Simulation summary

At the rev-vdW-DF2 level, an interstitial P atom beneath the ZrSi<sub>2</sub>(021) surface with Si termination (axis convention c < a < b, Γ_P = 1.6 nm⁻², preferred site 0–2.58 Å deep) (remark: a whole plane shifted sideways, so it may depend on the slab's size; metastable, as a structure with a displaced host atom lies over 1 eV lower) shows a P z-coordinate relative to the top atoms of the clean slab (positive towards vacuum) of -2.75 Å, a minimum P–Si interatomic distance of 2.28 Å, a minimum P–Zr interatomic distance of 2.48 Å and a q<sub>Bader</sub>(P) of -1.47 e.